DFT results

According to r2SCAN + spin-orbit coupling + Boltzmann transport with a constant mean free path, BaMg2Si2 (I4/mmm) (at the r2SCAN equilibrium geometry) (remark: the same calculation in r2SCAN missed its lab check) has an apparent carrier density from the size of the mean Hall coefficient at 295 K of 0.727 ×10²² cm⁻³ and a Hall mobility at 295 K per nm of mean free path of 1.32 cm²/(V s). According to LAK + Boltzmann transport with a constant mean free path, Hf5Ir3 (P63/mcm) (at the r2SCAN equilibrium geometry) (remark: the same calculation in r2SCAN missed its lab check; so anisotropic that a polycrystal's value can lie far from the mean) has an apparent carrier density from the size of the mean Hall coefficient at 295 K of 0.777 ×10²² cm⁻³ and a Hall mobility at 295 K per nm of mean free path of 3.80 cm²/(V s). According to r2SCAN + Boltzmann transport with a constant mean free path, β-MoNi4 (at the r2SCAN equilibrium geometry) (remark: this method missed its lab check) has an apparent carrier density from the size of the mean Hall coefficient at 295 K of 6.57 ×10²² cm⁻³ and a Hall mobility at 295 K per nm of mean free path of 0.882 cm²/(V s). According to LAK + Boltzmann transport with a constant mean free path, Pt3Ge2 (Cmcm) (r2SCAN-relaxed structure, a < c < b) (remark: the same calculation in r2SCAN missed its lab check) has an apparent carrier density from the size of the mean Hall coefficient at 295 K of 12.9 ×10²² cm⁻³ and a Hall mobility at 295 K per nm of mean free path of 0.374 cm²/(V s). At the r2SCAN + spin-orbit coupling + Boltzmann transport with a constant mean free path level, HfCuSi2 (P4/nmm) (r2SCAN structure) (remark: the same calculation in r2SCAN missed its lab check) shows an apparent carrier density from the size of the mean Hall coefficient at 295 K of 1.35 ×10²² cm⁻³ and a Hall mobility at 295 K per nm of mean free path of 3.09 cm²/(V s). At the PBEsol + Boltzmann transport with a constant mean free path level, BaCu8P4 (I4/m) (r2SCAN structure) (remark: the same calculation in r2SCAN missed its lab check; so anisotropic that a polycrystal's value can lie far from the mean) shows an apparent carrier density from the size of the mean Hall coefficient at 295 K of 1.94 ×10²² cm⁻³ and a Hall mobility at 295 K per nm of mean free path of 1.56 cm²/(V s). According to HSE06 + Boltzmann transport with a constant mean free path, KCu4Se3 (P4/mmm) (at the r2SCAN equilibrium geometry) (remark: the same calculation in r2SCAN missed its lab check; so anisotropic that a polycrystal's value can lie far from the mean) has an apparent carrier density from the size of the mean Hall coefficient at 295 K of 0.622 ×10²² cm⁻³ and a Hall mobility at 295 K per nm of mean free path of 3.06 cm²/(V s). At the r2SCAN + spin-orbit coupling + Boltzmann transport with a constant mean free path level, LaIrAs (I41md) (at the r2SCAN equilibrium geometry) (remark: the same calculation in r2SCAN missed its lab check) shows an apparent carrier density from the size of the mean Hall coefficient at 295 K of 2.46 ×10²² cm⁻³ and a Hall mobility at 295 K per nm of mean free path of 1.15 cm²/(V s). At the PBEsol + Boltzmann transport with a constant mean free path level, Lu2Ni12P7 (P-6) (at the r2SCAN equilibrium geometry) (remark: the same calculation in r2SCAN missed its lab check; so anisotropic that a polycrystal's value can lie far from the mean) shows an apparent carrier density from the size of the mean Hall coefficient at 295 K of 3.51 ×10²² cm⁻³ and a Hall mobility at 295 K per nm of mean free path of 0.618 cm²/(V s). At the LAK + Boltzmann transport with a constant mean free path level, Zr2Cd (I4/mmm) (r2SCAN structure) (remark: the same calculation in r2SCAN missed its lab check) shows an apparent carrier density from the size of the mean Hall coefficient at 295 K of 1.93 ×10²² cm⁻³ and a Hall mobility at 295 K per nm of mean free path of 2.36 cm²/(V s). According to HSE06 + Boltzmann transport with a constant mean free path, TiPtSi (Pnma) (geometry optimized at the r²SCAN level, axis convention b < a < c) (remark: the same calculation in r2SCAN missed its lab check) has an apparent carrier density from the size of the mean Hall coefficient at 295 K of 0.0857 ×10²² cm⁻³ and a Hall mobility at 295 K per nm of mean free path of 5.28 cm²/(V s). At the HSE06 + Boltzmann transport with a constant mean free path level, HfRuP (P-62m) (r2SCAN structure) (remark: the same calculation in r2SCAN missed its lab check; so anisotropic that a polycrystal's value can lie far from the mean) shows an apparent carrier density from the size of the mean Hall coefficient at 295 K of 1.35 ×10²² cm⁻³ and a Hall mobility at 295 K per nm of mean free path of 2.39 cm²/(V s). At the LAK + Boltzmann transport with a constant mean free path level, LiRh3 (Imm2) (r2SCAN-relaxed structure, a < c < b) (remark: the same calculation in r2SCAN missed its lab check; so anisotropic that a polycrystal's value can lie far from the mean) shows an apparent carrier density from the size of the mean Hall coefficient at 295 K of 6.89 ×10²² cm⁻³ and a Hall mobility at 295 K per nm of mean free path of 1.40 cm²/(V s). At the HSE06 + Boltzmann transport with a constant mean free path level, Zr5Sn3 (P63/mcm) (at the r2SCAN equilibrium geometry) (remark: the same calculation in r2SCAN missed its lab check) shows an apparent carrier density from the size of the mean Hall coefficient at 295 K of 0.984 ×10²² cm⁻³ and a Hall mobility at 295 K per nm of mean free path of 2.08 cm²/(V s). According to PBEsol + Boltzmann transport with a constant mean free path, MoSi2-type Ti2Pd (I4/mmm) (at the r2SCAN equilibrium geometry) (remark: the same calculation in r2SCAN missed its lab check) has an apparent carrier density from the size of the mean Hall coefficient at 295 K of 30.4 ×10²² cm⁻³ and a Hall mobility at 295 K per nm of mean free path of 0.184 cm²/(V s). At the r2SCAN + spin-orbit coupling + Boltzmann transport with a constant mean free path level, YNi4B (P6/mmm) (at the r2SCAN equilibrium geometry) (remark: the same calculation in r2SCAN missed its lab check; so anisotropic that a polycrystal's value can lie far from the mean) shows an apparent carrier density from the size of the mean Hall coefficient at 295 K of 15.4 ×10²² cm⁻³ and a Hall mobility at 295 K per nm of mean free path of 0.255 cm²/(V s). According to PBEsol + Boltzmann transport with a constant mean free path, Lu2Pt (Pnma) (geometry optimized at the r²SCAN level, axis convention b < a < c) (remark: the same calculation in r2SCAN missed its lab check; so anisotropic that a polycrystal's value can lie far from the mean) has an apparent carrier density from the size of the mean Hall coefficient at 295 K of 29.7 ×10²² cm⁻³ and a Hall mobility at 295 K per nm of mean free path of 0.0965 cm²/(V s). According to HSE06 + Boltzmann transport with a constant mean free path, Pd5GaAs (P4/mmm) (r2SCAN structure) (remark: the same calculation in r2SCAN missed its lab check) has an apparent carrier density from the size of the mean Hall coefficient at 295 K of 2.98 ×10²² cm⁻³ and a Hall mobility at 295 K per nm of mean free path of 0.536 cm²/(V s). At the LAK + Boltzmann transport with a constant mean free path level, α-MoB (at the r2SCAN equilibrium geometry) (remark: the same calculation in r2SCAN missed its lab check) shows an apparent carrier density from the size of the mean Hall coefficient at 295 K of 6.28 ×10²² cm⁻³ and a Hall mobility at 295 K per nm of mean free path of 0.956 cm²/(V s). At the r2SCAN + spin-orbit coupling + Boltzmann transport with a constant mean free path level, YPtSi (Pnma) (geometry optimized at the r²SCAN level, axis convention b < a < c) (remark: the same calculation in r2SCAN missed its lab check; so anisotropic that a polycrystal's value can lie far from the mean) shows an apparent carrier density from the size of the mean Hall coefficient at 295 K of 3.07 ×10²² cm⁻³ and a Hall mobility at 295 K per nm of mean free path of 1.14 cm²/(V s). At the PBEsol + Boltzmann transport with a constant mean free path level, PdSb2 (Pa-3) (at the r2SCAN equilibrium geometry) (remark: the same calculation in r2SCAN missed its lab check) shows an apparent carrier density from the size of the mean Hall coefficient at 295 K of 1.21 ×10²² cm⁻³ and a Hall mobility at 295 K per nm of mean free path of 1.88 cm²/(V s). According to LAK + Boltzmann transport with a constant mean free path, La2Zn5Sn (Cmcm) (r2SCAN-relaxed structure, a < c < b) (remark: the same calculation in r2SCAN missed its lab check; the mean Hall coefficient's sign depends on the scattering that is assumed; so anisotropic that a polycrystal's value can lie far from the mean) has an apparent carrier density from the size of the mean Hall coefficient at 295 K of 16.7 ×10²² cm⁻³ and a Hall mobility at 295 K per nm of mean free path of 0.135 cm²/(V s). At the PBEsol + Boltzmann transport with a constant mean free path level, Y5Ru2 (C2/c) (r2SCAN-optimized geometry with lattice parameters b < c < a) (remark: the same calculation in r2SCAN missed its lab check) shows an apparent carrier density from the size of the mean Hall coefficient at 295 K of 0.981 ×10²² cm⁻³ and a Hall mobility at 295 K per nm of mean free path of 2.00 cm²/(V s). According to r2SCAN + Boltzmann transport with a constant mean free path, W3NiB3 (Cmcm) (crystal structure from r²SCAN, cell edges a, b, c in order of increasing length) (remark: this method missed its lab check) has an apparent carrier density from the size of the mean Hall coefficient at 295 K of 2.82 ×10²² cm⁻³ and a Hall mobility at 295 K per nm of mean free path of 1.52 cm²/(V s).